Q: What does ωB97X-D3(BJ) give for the gas-phase reaction between GeCl4 and SiCl2 yielding the insertion product GeCl3SiCl3?
A: The internuclear distance R(Ge-Cl) of the ruptured bond in the reaction product is 3.55 angstrom, the Mayer bond order of the broken Ge-Cl bond in the product is 0.02, the r_Ge–Si (new bond, product geometry) is 2.35 angstrom, the Mayer bond order (MBO) of the newly formed Ge–Si bond in the product is 0.85, the r_Si–Cl (new bond, product geometry) is 2.02 angstrom and the Mayer bond order (MBO) of the newly formed Si–Cl bond in the product is 1.26.

Q: What does ωB97X-D3(BJ) give for the transition state of the gas-phase ligand exchange GeCl4 + BH3 → GeHCl3 + BH2Cl (singlet path)?
A: The breaking Ge–Cl bond length is 2.36 angstrom, the bond order (Mayer) of the Ge–Cl bond undergoing cleavage is 0.55, the breaking B–H bond length is 1.27 angstrom, the bond order (Mayer) of the B–H bond undergoing cleavage is 0.59, the forming Ge–H bond length is 1.79 angstrom and the Mayer bond order between the bond-forming Ge and H atoms is 0.35.

Task: estimate the B3LYP-D4/C-PCM result for the second intermediate in the aqueous cleavage of the Ge-Cl bond of Ge(OH)3-Cl by OH⁻ (3 further explicit waters, etchant at 1 mol/L, associative path; at this point: adduct).
Answer: r(Ge–Cl_leaving) 2.366 angstrom

Task: estimate the ωB97X-D3(BJ) result for the first-order saddle point on the gas-phase protolysis pathway from GeCl4 + N2H4 to GeCl3NHNH2 + HCl (on the singlet potential energy surface).
Answer: breaking Ge–Cl bond length 3.12 angstrom, bond order (Mayer) of the Ge–Cl bond undergoing cleavage 0.22, breaking H–N bond length 1.15 angstrom, bond order (Mayer) of the H–N bond undergoing cleavage 0.62, forming Ge–N bond length 1.91 angstrom and Mayer bond order between the bond-forming Ge and N atoms 0.91

Q: What does ωB97X-D3(BJ) give for the gas-phase abstraction GeCl4 + SiCl3 → GeCl3 + SiCl4?
A: The length of the reacting Ge–Cl bond in the first reactant is 2.11 angstrom, the Mayer bond order of the reacting Ge-Cl bond in the first reactant is 1.12 and the Ge partial charge in the first reactant (Hirshfeld scheme) is 0.42 e.

Task: estimate the ωB97X-D3(BJ) result for gaseous GeClBr2 (name: dibromochlorogermyl radical).
Answer: r(Ge-Cl) 2.142 angstrom, central atom–ligand distance d(Ge–Br) 2.292 angstrom, θ(Br–Ge–Br) 109 degrees and Br-Ge-Cl bond angle 108 degrees